Simulation summary

monoclinic HfO2 in P21/c, La on Hf's site next to La on Hf's site, charge -1, spin 1/2, about C1 symmetry, nucleus: Hf with 7 O at 2.06 to 2.20 Å, 2.16 Å from the atom with the most spin
functional: HSE
remark: this charge is never the stable one; the isotropic part lacks core polarization
principal component of A(¹⁷⁷Hf) with the smallest absolute value: -17.7 MHz
intermediate-magnitude principal value of the ¹⁷⁷Hf hyperfine tensor: -19.0 MHz
¹⁷⁷Hf principal hyperfine coupling constant (largest in magnitude): -20.5 MHz